At the r2SCAN + Boltzmann transport with a constant mean free path level, hexagonal intermetallic SrGa2 [P6/mmm] (r2SCAN lattice parameters and atomic positions) (remark: not checked against measurements) shows a transverse ordinary magnetoresistance Δρ/ρ0 (three-axis mean, B × mean free path = 100 T·nm) of 0.44 %, a transverse ordinary magnetoresistance Δρ/ρ0 (three-axis mean, B × mean free path = 1000 T·nm) of 18 %, a relative resistivity change from orbital motion in a longitudinal magnetic field, averaged over three axes at Bℓ = 100 T nm of 0.094 % and a relative resistivity change from orbital motion in a longitudinal magnetic field, averaged over three axes at Bℓ = 1000 T nm of 4.3 %.
At the HSE06+rVV10 on r2SCAN+rVV10 geometries level, single Ca atom on free-standing monolayer 1H-WS2 with a single W vacancy (remark: not checked against measurements; a trap on the path costs more to leave; leaving the opening costs more) shows an out-of-plane migration barrier through the layer from the landing site of 0.43 eV.
At the ωB97M-V//r2SCAN+rVV10 level, the reaction O-Hf(C5H5)(NMe2)2* + H2O → O-Hf(C5H5)(NMe2)(OH)* + HNMe2 (co-reactant's ligand exchange; following O-H* + HfCp(NMe2)3 → O-Hf(C5H5)(NMe2)2* + HNMe2; the grafted Hf is bonded to two O of the surface) on hydroxylated m-HfO2(-111) (2.3 terminal OH nm⁻², 2.3 bridging OH nm⁻²) (1.31 nm² surface cell) (remark: not checked against measurements; includes a rearrangement after desorption) shows a desorption energy of the volatile product of -0.99 eV.
At the ωB97X-D3(BJ) level, gaseous MoCl2(NCMe)2⁻ (quartet, anion of: bis(acetonitrile)dichloromolybdenum) (remark: a ground state's spin is unsure; the ion is at best metastable) shows a Hirshfeld charge on Mo of 0.13 e, a Hirshfeld atomic charge of each Cl of -0.49 e, a Hirshfeld charge on each acetonitrile ligand of -0.07 e, a Hirshfeld spin population on the Mo atom of 2.65, a Hirshfeld spin on each Cl of 0.11 and a Hirshfeld spin population on each acetonitrile ligand of 0.06.
According to HSE06-D3(BJ)//r2SCAN+rVV10, bis(2,4-dimethylpentadienyl)ruthenium adsorbed on amorphous TiO2 with 4.1 OH per nm² (1.46 nm² cell) (remark: not checked against measurements; one patch of a glass that a learned potential made) has a non-dissociative adsorption energy (negative if bound) of -1.53 eV.
According to ωB97X-D3(BJ), gaseous Al(OAc)⁺ (doublet, cation of: (acetato)aluminium) has a central atom–ligand distance d(Al–O) of 1.831 angstrom and a bond angle ∠(O–Al–O) of 72 degrees.
At the PBE0-D3(BJ)//ωB97X-D3(BJ) level, gaseous MgFCl (name: chlorofluoromagnesium) shows a vertical IP of 11.70 eV.
At the rev-vdW-DF2 level, the decomposition of surface-bound RhH(PF3) to surface-bound Rh(PF3) and hydrogen adatom on Rh(111) shows a r(Rh···H) of the scissile bond in the transition structure of 2.30 angstrom, a rigid-slab imaginary frequency at the first-order saddle point, given as a positive number of 297 1/cm, a net atomic Bader charges summed over the adsorbate in the transition state of -0.15 e and a ZPE correction to Ea,fwd of -0.06 eV.